Crystal & Space group & Case & Functional & Remark & Formation energy [eV/atom] & observed \\
\hline
cubic NbMnCoTl & F$\bar{4}$3m & - & PBE & not the ground state; doubtful: it includes the strain energy of another functional's geometry & 0.4 & - \\
rutile (TiO$_2$) & - & - & PBE & - & -3.0 & formation enthalpy -218 kcal/mol, or -3.151 eV/atom (rutile, 298 K) \\
orthorhombic Mn$_2$FePtNi$_{12}$ & Pmmm & - & MACE-MPA-0 (machine-learned potential) & - & -0.1 & - \\
SiGe3S8 & C2 & - & SevenNet-l3i5 (machine-learned potential) & - & -0.3 & - \\
trigonal Zn$_2$SSe & P3m1 & P3m1 order with 38% unlike pairs & PET-OMat-S (machine-learned potential) & - & -0.8 & - \\
rhombohedral BaCO$_3$ & R3m & - & PBE+D3 & doubtful: it includes the strain energy of another functional's geometry & -2.3 & BaCO3 (witherite, Pnma): formation enthalpy -2.526 eV/atom (single crystal, 298 K) \\
tetragonal KZn2Al2 & No. 139 & - & PET-OMat-S (machine-learned potential) & doubtful: it relaxed to a cell whose proportions differ from the given one's by over 8% & 0.1 & - \\
cubic Ru$_2$GeSi & Fm$\bar{3}$m & - & rev-vdW-DF2 & - & -0.3 & - \\
In2Ga3As5 & R3m & - & LDA & doubtful: it includes the strain energy of another functional's geometry & -0.3 & - \\
rhombohedral SnGe & R3m & - & MACE-MPA-0 (machine-learned potential) & - & 0.1 & - \\
cubic Mn$_4$Al$_{13}$Si$_4$ & F$\bar{4}$3m & - & PBE & - & -0.2 & - \\
trigonal Mn$_2$Co$_2$Ta$_2$O$_9$ & P$\bar{3}$c1 & - & PBE+U & - & -2.4 & - \\
tetragonal Ga$_4$Sb$_2$AsP & P$\bar{4}$2m & - & PET-MAD-S 1.6 (machine-learned potential) & - & -0.3 & - \\
K2CdMnF6 & P4/mmm & - & PBE+U & - & -2.9 & - \\
monoclinic TaNb$_3$S$_8$ & P2/m & - & PBE & doubtful: it includes the strain energy of another functional's geometry & -1.1 & - \\
tetragonal MnFePdNi$_5$ & P4/mmm & - & WC & doubtful: it includes the strain energy of another functional's geometry & -0.1 & - \\
cubic ScGe$_2$TaS$_6$ & Fm$\bar{3}$m & - & PET-OMat-S (machine-learned potential) & - & -0.4 & - \\
tetragonal BaAl$_2$ZrO$_6$ & P4/mmm & - & PBEsol & - & -3.0 & - \\
tetragonal CoIr$_2$NiAl$_4$ & I4mm & - & PBEsol & - & -0.8 & - \\
cubic Au$_4$OS & P$\bar{4}$3m & - & rSCAN & doubtful: it includes the strain energy of another functional's geometry & 0.0 & - \\
monoclinic PtPdS$_4$ & P2/m & - & PBE & doubtful: it includes the strain energy of another functional's geometry & -0.3 & - \\
MnRu2CoGe2 & P3m1 & - & vdW-DF-cx & doubtful: it includes the strain energy of another functional's geometry & -0.2 & - \\
trigonal NbMoS$_2$Se$_2$ & P3m1 & - & r2SCAN+rVV10 & doubtful: it includes the strain energy of another functional's geometry & -1.0 & - \\
Pt5B4 & P63/mmc & - & PET-OMat-S (machine-learned potential) & - & -0.1 & - \\